Calculated properties

gas-phase reaction WO2Br2 → WOBr2 + O
functional: a collision-limit estimate on PBE0-D3(BJ)
remark: not checked against measurements; a ground state's spin is unsure
log10 of an upper bound on the high-pressure rate constant in s⁻¹ (200 °C): -54.2
log10 of an upper bound on the high-pressure rate constant in s⁻¹ (300 °C): -41.6
log10 of an upper bound on the high-pressure rate constant in s⁻¹ (400 °C): -32.8

gas-phase dissociative ionization e⁻ + MgHEt → MgH + C2H5⁺ + 2 e⁻
functional: PBE0-D3(BJ)//ωB97X-D3(BJ)
remark: not checked against measurements
thermochemical threshold energy at 0 K: 10.39 eV

elementary step CH2CC* + * → CHCC* + H* on RuAl(100) with Al termination
functional: r2SCAN+rVV10//rev-vdW-DF2
remark: the same calculation in rev-vdW-DF2 missed its lab check
activation barrier from the adsorbed reactant: 1.24 eV

ditantalum silicide in I4/mcm, #140, interstitial nitrogen (N_{i})
functional: LAK + defect scattering theory
remark: not checked against measurements; spin-orbit coupling would change it
residual resistivity in the dilute limit (averaged over directions): 30.9 μΩ cm per at.%

an isolated pair of neutral H and He atoms, lowest electronic state found, spin-unrestricted
functional: scalar-relativistic r2SCAN
net number of unpaired spins (0.05 Å apart): 1
net number of unpaired spins (0.07 Å apart): 1
net number of unpaired spins (0.1 Å apart): 1
net number of unpaired spins (0.125 Å apart): 1
net number of unpaired spins (0.15 Å apart): 1
net number of unpaired spins (0.2 Å apart): 1

C in Fd-3m, Ga on C's site
functional: G₀W₀@r2SCAN + r2SCAN relaxation energies
remark: the host's gap may be too narrow; not converged with the cell's size; not checked against measurements
transition level above valence band (0/-1): 1.25 eV

CaPtIn2 in Cmcm, #63, after r2SCAN structural relaxation, unit cell with a < c < b
functional: r2SCAN + SOC + Boltzmann transport with a constant relaxation time
remark: the same calculation in r2SCAN missed its lab check on Hall coefficients for a constant mean free path
ordinary weak-field Hall coefficient at 295 K (negative if electron-like) (field along a): 0.480 ×10⁻¹⁰ m³/C
ordinary weak-field Hall coefficient at 295 K (negative if electron-like) (field along b): 2.49 ×10⁻¹⁰ m³/C
ordinary weak-field Hall coefficient at 295 K (negative if electron-like) (field along c): -0.571 ×10⁻¹⁰ m³/C
ordinary weak-field Hall coefficient at 295 K (negative if electron-like) (averaged over directions): 0.801 ×10⁻¹⁰ m³/C

hydroxylated ZnO (wurtzite) (0001), 5.6 bridging OH/nm^2, reaction O-H* + Sn(iPr)(NMe2)3 → O-Sn(iPr)(NMe2)2* + HNMe2 (first ligand exchange), A = 1.08 nm² per surface cell
functional: r2SCAN+rVV10
remark: the polar slab has an unscreened field
zero-point correction to the activation barrier (from the adsorbed state): -0.11 eV
zero-point correction to the transition-state energy (relative to the separated reactants): -0.06 eV
zero-point correction to the adsorption energy before reaction: 0.05 eV
zero-point correction to the reaction energy (from the separated reactants to the separated products): 0.08 eV

amorphous Si3N4 surface with 4.3 NH2 nm⁻² and 4.3 NH nm⁻², reaction NH2* + EtSH → SEt* + NH3 (EtSH = ethanethiol), A = 1.16 nm² per cell
functional: ωB97M-V//r2SCAN+rVV10
remark: r2SCAN+rVV10 missed its lab check on barriers; its edge-sharing tetrahedra may be unusually reactive; one patch of a glass that a learned potential made; the slab has a lower form
activation barrier (from the adsorbed state): 1.12 eV
transition-state energy (relative to the separated reactants): 0.48 eV

germanium, platinum substitutional (Pt_{Ge}), spin magnetic moments of 0 and 1 μB in charge states 0 and -1, respectively
functional: HISS
remark: the spin is unsure; such values missed their lab check
vertical emission energy if radiative (electron capture at charge 0): 0.34 eV
vertical photoionization energy (electron release from charge -1): 0.64 eV
vertical emission energy if radiative (hole capture at charge -1): 0.42 eV
vertical photoionization energy (hole release from charge 0): 0.72 eV

MgCu2 in Fd-3m
functional: HSE06
remark: not checked against measurements
ballistic conductance per area (across the (001) plane): 0.961 ×10¹⁵ S/m²
ballistic conductance per area (across the (110) plane): 0.990 ×10¹⁵ S/m²
ballistic conductance per area (across the (111) plane): 0.937 ×10¹⁵ S/m²
ballistic conductance per area (mean over all planes): 0.970 ×10¹⁵ S/m²

aqueous reaction of water with the SiCN model cluster Si(NH2)3-N(CH3)SiH3 that breaks the Si–N bond, associative mechanism, in pure water, 3 extra water molecules treated explicitly
functional: r2SCAN-D4/SMD//B3LYP-D4
remark: this method missed its lab check; probably overstates the barrier, as another protonated group would leave first; ωB97M-V's Si-N barriers are far below those from measured etch rates
Gibbs energy barrier at 25 °C (largest rise from the reactants or any minimum reached first, even off the path): 94.9 kJ/mol
log10 of the Eyring rate per bond in s⁻¹ (25 °C, in pure water): -3.8

second intermediate in the aqueous cleavage of the Si-N bond of Si(NH2)2-NH in the ring Si(NH2)2NH(SiH2NH)2 (a cluster model of silicon nitride) by F⁻, 3 further explicit waters, etchant at 1 mol/L, associative path; at this point: adduct
functional: ωB97M-V/SMD//B3LYP-D4
Si-N Wiberg bond order (bond to the leaving group): 0.71
intrinsic atomic orbital charge on the central Si: 1.75 e
intrinsic atomic orbital charge on the leaving N: -1.19 e
Si-F Wiberg bond order (new bond): 0.47

aqueous cleavage of the In-O bond of In(OH)2(H2O)-OZn(OH)(H2O)2 (a cluster model of an oxide of In, Ga, Zn or Sn, such as IGZO or ITO) by HF with H3O⁺, 3 more waters included explicitly, 1 mol dm⁻³ etchant with its components already associated, metal first takes up the new ligand
functional: ωB97M-V/C-PCM//B3LYP-D4
remark: this method missed its lab check; the metal has fewer neighbors than in many solids, so may react far more easily than its film; the metal may hold too few waters; ωB97M-V's barriers on metals are below measured ones; forms with a further bridge, which can be much lower, were left out
Gibbs energy barrier at 25 °C (largest rise from the reactants or any minimum reached first): 53.3 kJ/mol
log10 of the Eyring rate per bond in s⁻¹ (25 °C, 1 mol/L of preassociated etchant): 3.5

a free-standing (211) film of 5 cation layers cut from antipolar orthorhombic (Pbca) ZrO2, indexed on a 10.1 × 5.3 × 5.1 Å cell, at -1.5% biaxial strain, bare
functional: one-shot HSE06 on r2SCAN+rVV10 orbitals and geometries
remark: this method missed its lab check; the k-mesh can miss a band edge
ionisation energy (from the bulk band edge, mean of both faces): 8.30 eV

[GeF(OH)5]²⁻(aq), octahedral, S = 0
functional: B3LYP-D4/C-PCM with no outer waters
bond length from Ge to F: 1.899 Å
shortest bond length from Ge to hydroxide: 1.898 Å
longest bond length from Ge to hydroxide: 1.920 Å

(111) face of TiN with a full O adlayer, one-third H-capped, occupying the positions of the missing next N layer, Cl atom (bonded to Mo, and to Ti of the surface; accepting an H bond from O; one of 2 alike) of intact adsorbed MoCl5, surface concentration Γ = 1.08 nm⁻²
functional: r2SCAN on r2SCAN+rVV10 geometries
remark: an idealized termination; may be in another magnetic state; a bond of the surface opens
Bader charge of Cl (ground state): -0.61 e
Bader charge of Cl (with the core hole, counting its charge): 0.00 e
adsorbate's gain of Bader electrons with the core hole (which overstates the charge transfer): 0.70
range of the initial-state Cl 2p3/2 shifts over the like atoms (highest less lowest): 0.06 eV

silicon (100) surface in the 2×1 reconstruction with one hydrogen atom bonded to each dimer atom, O atom (in O2S; bonded to S) of reacted SO2 (inserted into a surface Si-Si bond), surface concentration Γ = 0.85 nm⁻²
functional: HSE06 ΔSCF on r2SCAN+rVV10 geometries
remark: its lab check passed, but had no case like this; other products may be lower
core-level O 1s binding energy (from the vacuum level of the adsorbate-free surface, calibrated to one measured line): 535.12 eV

CCHCCHC* on Ru(10-11)
functional: rev-vdW-DF2
remark: this method missed its lab check
formation energy (against CH4(g) and H2(g)): 4.54 eV

copper dialuminide in I4/mcm, #140, complex of one Cu atom on an Al site and one Al vacancy
functional: PBEsol + transition-state theory with r2SCAN vibrations
remark: the same calculation in r2SCAN missed its lab check on diffusion in compounds; a lower path may exist
log10 of the defect's own diffusion coefficient in cm²/s at 300 °C (along c): -7.5

gaseous GeH3(vinyl)⁺, doublet, cation of: vinylgermane
functional: ωB97X-D3(BJ)
highest Hirshfeld spin population on one lone H on the central Ge: 0.05
Hirshfeld spin population on the vinyl ligand: 0.88

gas-phase dissociation ZnCl(hfac) → Zn(hfac) + Cl, hfac: hexafluoroacetylacetonato
functional: r2SCAN-D4//ωB97X-D3(BJ)
remark: not checked against measurements
bond dissociation energy at 0 K: 4.41 eV

amorphous Al2O3 with 7.2 OH/nm², AsH3 adsorbed, surface cell area 1.11 nm², p = 10 Pa
functional: transition-state theory on r2SCAN+rVV10
remark: not checked against measurements; one patch of a glass that a learned potential made; the slab has a lower form
log10 of the equilibrium fractional coverage by the intact molecule, ignoring reactions (250 °C): -7.8

CH3CH(CH3)NCH2 on the Al/Co-terminated (110) surface of CoAl
functional: rev-vdW-DF2
remark: this method missed its lab check
adsorption energy (negative if bound): -2.11 eV
formation energy (against CH4(g), NH3(g) and H2(g)): 2.06 eV

c-boron nitride, carbon substituting for nitrogen (C_{N}), 1×10²⁰ cm⁻³ of defects in the -1 charge state, neglecting phonon-carrier scattering
functional: HSE06 (partly with r2SCAN force constants) + T-matrix and Boltzmann transport
remark: the same calculation in r2SCAN missed its lab check on dopants that give free carriers
mean phonon-defect scattering rate from the mass change alone (3 THz): 0.00053 ns⁻¹
mean phonon-defect scattering rate from the mass change alone (4 THz): 0.0017 ns⁻¹
mean phonon-defect scattering rate from the mass change alone (6 THz): 0.0090 ns⁻¹
mean phonon-defect scattering rate from the mass change alone (8 THz): 0.030 ns⁻¹
mean phonon-defect scattering rate from the mass change alone (12 THz): 0.18 ns⁻¹
mean phonon-defect scattering rate from the mass change alone (16 THz): 0.89 ns⁻¹

gas-phase dissociation c-Si5H10 → H9Si5 (SMILES [SiH]1[SiH2][SiH2][SiH2][SiH2]1) + H, parent molecule: cyclopentasilane
functional: PBE0-D3(BJ)//ωB97X-D3(BJ)
remark: not checked against measurements
bond dissociation energy at 0 K: 3.45 eV

amorphous InGaZnO4 of low density (5.24 g/cm³), O atom (bonded to 1 In, 1 Ga and 1 Zn; 3.24 Å from the defect) at interstitial H (charge -1; as a hydroxyl; nearest metals Ga at 2.5 Å, In at 2.8 Å, Zn at 3.1 Å, Ga at 3.2 Å and Zn at 5.4 Å)
functional: HSE06 on r2SCAN geometries
remark: such values missed their lab check; a learned potential made the glass; it may ionize in a larger cell; metals trap two of the electrons, and in HSE06 such forms are almost never as stable as charge +1; includes a lasting rearrangement of the glass; the sign means little, as η is near 1
quadrupole coupling C_Q of ¹⁷O: -4.50 MHz

Au2InGa2 in P63/mmc, #194
functional: r2SCAN + Boltzmann transport
remark: this method missed its lab check
electron mean free path at 295 K, as ρλ over the phonon-limited resistivity (along a): 10.9 nm
electron mean free path at 295 K, as ρλ over the phonon-limited resistivity (along c): 8.94 nm
current-weighted electron mean free path at 295 K (along a): 11.7 nm
current-weighted electron mean free path at 295 K (along c): 10.4 nm

gas-phase reaction Si(NMe2)(OH)3 → Si(OH)3 + NMe2
functional: r2SCAN-D4//PBE0-D3(BJ)
remark: not checked against measurements
bond dissociation enthalpy at 298 K: 387.9 kJ/mol

polar orthorhombic (Pca21) ZrO2 with Ge on 6.25% of the cation sites, with the dopants filling adjacent cation planes in turn, normal to the polar phase's b axis, stress-free, Zr30Ge2O64 cell, uniform polarization reversal through the tetragonal structure
functional: r2SCAN+rVV10
remark: not checked against measurements; the path passes a structure below both polar states
switching barrier: 2.1 meV per formula unit

Ta(CH3)3(NH3)Cl2 adsorbed on N-terminated ε-TaN(10-11)
functional: r2SCAN+rVV10//rev-vdW-DF2
remark: the same calculation in rev-vdW-DF2 missed its lab check; some starts fell apart, so it may be short-lived
formation energy (against Ta(s), CH4(g), HCl(g), NH3(g) and H2(g)): -3.75 eV

freestanding (100)-oriented HfO2 thin film 6 cation layers thick, cut from the ferroelectric orthorhombic Pca2_1 phase, polar axis along c, each face with 1 × (2 N substituted for 3 O) per 25 Å² surface cell
functional: r2SCAN+rVV10
remark: not checked against measurements
surface stress along the cell's 5.01 Å edge (positive if tensile): -4.43 N/m
surface stress perpendicular to the cell's 5.01 Å edge (positive if tensile): -3.59 N/m
magnitude of the shear surface stress along the cell's 5.01 Å edge: 3.10 N/m